Calculated properties

- (101)-oriented alpha-cristobalite SiO2 with 4.9 Q3 Si-OH surface sites per nm², band of the O-H stretch of weakly hydrogen-bonded OH bonded to Si (the lower in wavenumber of 2 such; one mode per cell) at the reacting site before the step O-H* + RuCp2 → O-Ru(C5H5)* + CpH, 1.6 nm² cell: DFT-PBEsol mean length of the stretching bonds 0.984 Å
- clean Ru(0001), band of the C-C stretch of CH3 bonded to C (mixed with the symmetric N-C stretch of CH bonded to two C and N; Ru-N stretch of N bonded to two C and Ru; the 4th highest in wavenumber of 4 such; one mode per cell) at the reacting site after the step SiH3(NiPr2) → SiH3* + NiPr2*, 1.0 nm² cell: rev-vdW-DF2 (remark: the product may have lower forms) mean length of the stretching bonds 1.534 Å
- (0001) surface of β-Si3N4 bearing 6.0 NH2 and 6.0 NH per square nanometer, band of the free N-H stretch of hydrogen-bonded NH2 bonded to Si (the higher in wavenumber of 2 such; one mode per cell) at the reacting site before the step N-H* + N-Hf(NH2)3* → (N)2Hf(NH2)2* + NH3 (earlier: HfCl4 binds at N-H and loses Cl as HCl, then NH3 replaces the grafted group's Cl with NH2, releasing HCl (three times)), 1.5 nm² cell: rev-vdW-DF2 mean length of the stretching bonds 1.022 Å
- hydroxylated α-Al2O3(0001) (15.3 bridging OH/nm²), band of the Al-O stretch of OH bonded to two Al (2 modes per cell) at the reacting site after the step O-SiMe3* + ZnEt2 → O-ZnEt* + SiMe3Et (earlier: SiMe3(NMe2) binds at O-H and loses NMe2 as HNMe2), 1.4 nm² cell: rev-vdW-DF2 (remark: the product may have lower forms) mean length of the stretching bonds 1.831 Å
- Si(100)-(2×1), with one OH and one H on each dimer, and every OH on the same side of the row, band of the Si-O stretch of OH bonded to Si (2 modes per cell) at the reacting site before the step O-H* + MoO2Cl2 → O-MoO2Cl* + HCl, 1.2 nm² cell: r2SCAN+rVV10 mean length of the stretching bonds 1.667 Å, Cartesian force constant between the bond's two atoms (along the bond) 23.4 eV/Å²